BaGaGeSb3 (space group P21/m) by PET-OMat-S (machine-learned potential) → Hill-averaged shear modulus G_H 13.69 GPa, E_Hill 35.29 GPa, highest phonon frequency at q = 0 for the cell used in the calculation 180.8 cm-1, ν (Hill average) 0.289, polycrystalline longitudinal elastic wave velocity v_l 2.867 km/s, polycrystalline transverse sound velocity 1.562 km/s
monoclinic Ba2La2Si3Ge (space group No. 8) by MACE-MPA-0 (machine-learned potential) → Hill-averaged shear modulus G_H 25.26 GPa, E_Hill 62.37 GPa, highest phonon frequency at q = 0 for the cell used in the calculation 287.9 cm-1, mixing enthalpy with respect to Cmcm BaLaSi2 and Cmcm BaLaGe2 7.552 meV/atom, ν (Hill average) 0.234, polycrystalline longitudinal elastic wave velocity v_l 3.793 km/s
tetragonal Mg4RhNi (space group No. 123) by PET-OMat-S (machine-learned potential) → Hill-averaged shear modulus G_H 38.71 GPa, E_Hill 95.79 GPa, elastic stiffness coefficient c11 117.7 GPa, elastic stiffness coefficient c12 53.74 GPa, elastic stiffness coefficient c13 44.36 GPa, elastic stiffness coefficient c33 62.24 GPa
monoclinic YAgSnPbS4 (space group No. 10) by BEEF-vdW → Hill-averaged shear modulus G_H 24.71 GPa, E_Hill 64.84 GPa, ν (Hill average) 0.312, polycrystalline longitudinal elastic wave velocity v_l 4.042 km/s, polycrystalline transverse sound velocity 2.114 km/s, Debye temperature derived from elastic moduli 242.6 K